We ran DFT-r2SCAN on Ca$_{5}$O$_{4}$S in R$\bar{3}$m, #166 and found that its magnetic moment per atom is 0.00 Bohr magnetons per atom.

When NiCu2Al3 in P-3m1 is calculated with revTPSS, the magnetic moment per atom is 0.00 Bohr magnetons per atom.

We ran DFT-r2SCAN on Lu4Sn3O12 in P-1 and found that its magnetic moment per atom is 0.00 Bohr magnetons per atom.

We ran DFT-r2SCAN on AgNbO$_{4}$ in P$\bar{1}$, #2 and found that its magnetic moment per atom is 0.00 Bohr magnetons per atom.

We ran DFT-r2SCAN on Ca$_{3}$MgO$_{4}$ in I$\bar{4}$3m, #217 and found that its magnetic moment per atom is 0.00 Bohr magnetons per atom.

When HfSn in P2$_{1}$3, #198 is calculated with DFT-r2SCAN, the magnetic moment per atom is 0.00 Bohr magnetons per atom.

We ran r²SCAN+rVV10 on Ba$_{2}$SiSe$_{4}$ in Pnma, #62 and found that its magnetic moment per atom is 0.00 Bohr magnetons per atom.

When V2GeSiAs2 in P-4m2 is calculated with revTPSS, the magnetic moment per atom is 0.00 Bohr magnetons per atom.

We ran r²SCAN+rVV10 on KHf$_{2}$Se$_{4}$ in P2$_{1}$/m, #11 and found that its magnetic moment per atom is 0.00 Bohr magnetons per atom.

When Ti$_{2}$MnCo in Fm$\bar{3}$m, #225 is calculated with DFT-r2SCAN, the magnetic moment per atom is 0.00 Bohr magnetons per atom.

We ran DFT-r2SCAN on InBO3 in C2/c and found that its magnetic moment per atom is 0.00 Bohr magnetons per atom.

When Ba2Sc10Mg6Zr14SiC19 in P-3m1 is calculated with DFT-r2SCAN, the magnetic moment per atom is 0.00 Bohr magnetons per atom.

When Bi2O2Se in I4/mmm is calculated with DFT-r2SCAN, the magnetic moment per atom is 0.00 Bohr magnetons per atom.

When K27NaLi4Si32 in R3 is calculated with r²SCAN+rVV10, the magnetic moment per atom is 0.00 Bohr magnetons per atom.

We ran r²SCAN+rVV10 on Ca$_{4}$Zn$_{2}$Sb$_{2}$Te$_{3}$ in P$\bar{3}$m1, #164 and found that its magnetic moment per atom is 0.00 Bohr magnetons per atom.

We ran DFT-r2SCAN on La$_{2}$Pd$_{6}$Si in Fm$\bar{3}$m, #225 and found that its magnetic moment per atom is 0.00 Bohr magnetons per atom.

When P$_{2}$O$_{3}$ in P$\bar{1}$, #2 is calculated with HSE06+D3, the magnetic moment per atom is 0.00 Bohr magnetons per atom.

We ran DFT-r2SCAN on U$_{2}$Nb$_{3}$Al$_{2}$Si$_{2}$ in Pnma, #62 (remark: the magnetic order is undecided) and found that its magnetic moment per atom is 0.00 Bohr magnetons per atom.

We ran DFT-r2SCAN on MnFeAu$_{2}$ in I4/mmm, #139 and found that its magnetic moment per atom is 0.00 Bohr magnetons per atom.

We ran DFT-r2SCAN on CaYbNi4 in F-43m and found that its magnetic moment per atom is 0.17 Bohr magnetons per atom.

We ran r²SCANh on Sc$_{15}$Hf$_{6}$Hg$_{4}$Cd$_{2}$B$_{36}$ in C2/m, #12 and found that its magnetic moment per atom is 0.00 Bohr magnetons per atom.

We ran DFT-r2SCAN on MgNi$_{2}$P$_{2}$ in I4/mmm, #139 and found that its magnetic moment per atom is 0.00 Bohr magnetons per atom.

When Fe2PtGe in P4/mmm is calculated with DFT-r2SCAN, the magnetic moment per atom is 1.44 Bohr magnetons per atom.

We ran DFT-r2SCAN on Ag$_{2}$Sn$_{5}$Te$_{7}$ in P$\bar{1}$, #2 and found that its magnetic moment per atom is 0.00 Bohr magnetons per atom.